Simulation summary

IrLi2O6Os [No. 148], (0001) in-plane biaxial strain of -2% by DFT-PBE -> strain normal to the (0001) plane 2.132 %
LuO6ScTi2 [No. 164], (10-10) in-plane biaxial strain of +1.6% by DFT-PBE -> lattice constant c 12.34 Å, density 5.568 g/cm³, mean distance to the nearest neighbour 2.041 Å, shortest distance from O to its first shell of neighbours 1.950 Å, longest distance from O to its first shell of neighbours 2.236 Å, strain normal to the (10-10) plane -1.399 %
GeO8Sn3 [No. 25] by DFT-PBEsol (remark: doubtful: it includes the strain energy of another functional's geometry) -> formation energy -1.72 eV/atom
TiCu [P3m1] by DFT-PBEsol -> density of states within about 0.2 eV of the Fermi level 0.993 states/eV per atom